Simulation summary

LaAg3Al (Cm) by hybrid DFT (HSE06) => computed band gap 0.0 eV
PbS (R-3m), in the HgS lattice by r²SCAN+rVV10 => computed band gap 0.0 eV [expt.: PbS (phase not stated): band gap 0.4 eV (298 K, depends on assumed effective masses, p-n junction measurements)]
PtAg2CuAl4 (P3m1) by DFT (r2SCAN) => computed band gap 0.0 eV
SnGe5Si2 (I-4) by HISS => computed band gap 1.0 eV